r2SCAN gives Co substituting for Ga at an undissociated basal screw dislocation in hexagonal GaN [P63mc] (Burgers vector 1/3⟨11-20⟩, line along ⟨11-20⟩, core structure: shuffle set, in the middle of a six-membered ring, one defect per 12.7 Å of line) a nearest-neighbour distance of Co in the bulk, charge state -1 of 2.01 angstrom, a Löwdin partial charge of Co in the bulk for the -1 charge state of 1.22 e and a m_Hirshfeld(Co) in the bulk, q = -1 of 2.50 μB.